Calculated properties

DD-PBE0 on HSE06 geometries predicts that a gold-on-gallium substitution in zinc-blende GaAs (charge +1, spin 3/2, about C3v symmetry, nucleus: Au with 4 As at 2.51 to 2.53 Å, part of the defect and with the most spin) (remark: transition-metal guests' couplings missed their lab check; the ground state is unsure; the orbital term is left out, and may be large) has an A_iso(¹⁹⁷Au) of -31.8 MHz and a ¹⁹⁷Au anisotropic hyperfine coupling b (A∥ = a + 2b) of 1.17 MHz.
r2SCAN on HSE06 geometries gives gold on a lattice site adjacent to tellurium on a lattice site in c-Si (charge 0, spin 1/2, about Cs symmetry, nucleus: Au with 3 Si at 2.35 to 2.38 Å and 1 Te at 2.75 Å, part of the defect and with the most spin) (remark: transition-metal guests' couplings missed their lab check; the orbital term is left out, and may be large) an A_iso(¹⁹⁷Au) of -45.4 MHz and a ¹⁹⁷Au anisotropic hyperfine coupling b (A∥ = a + 2b) of 19.6 MHz.
HSE gives a gold-on-tin substitution in rutile SnO2 (charge -1, spin 1, about D2h symmetry, nucleus: Au with 6 O at 2.13 to 2.16 Å, part of the defect and with the most spin) (remark: transition-metal guests' couplings missed their lab check; the ground state is unsure; the orbital term is left out, and may be large) an A_iso(¹⁹⁷Au) of -143 MHz and a ¹⁹⁷Au anisotropic hyperfine coupling b (A∥ = a + 2b) of -2.23 MHz.
r2SCAN on HSE06 geometries gives interstitial gold in α-Al2O3 (#167) (charge 0, spin 1/2, about C1 symmetry, nucleus: Au with 3 O at 2.13 to 2.23 Å and 4 Al at 2.28 to 2.41 Å, part of the defect and with the most spin) (remark: transition-metal guests' couplings missed their lab check; this charge is never the stable one) an A_iso(¹⁹⁷Au) of 1906 MHz and a ¹⁹⁷Au anisotropic hyperfine coupling b (A∥ = a + 2b) of 2.05 MHz.
DD-PBE0 on HSE06 geometries predicts that a gold-on-silicon substitution in zinc-blende Si0.5Ge0.5 (an ordered alloy, charge 0, spin 1/2, about Cs symmetry, nucleus: Au with 4 Ge at 2.43 to 2.51 Å, part of the defect, 2.5 Å from the atom with the most spin) (remark: transition-metal guests' couplings missed their lab check; not the lowest state that a search found; the ground state is unsure; sensitive to the k-mesh; rough, as it's sensitive to the k-mesh; the orbital term is left out, and may be large) has an A_iso(¹⁹⁷Au) of -23.2 MHz and a ¹⁹⁷Au anisotropic hyperfine coupling b (A∥ = a + 2b) of -11.5 MHz.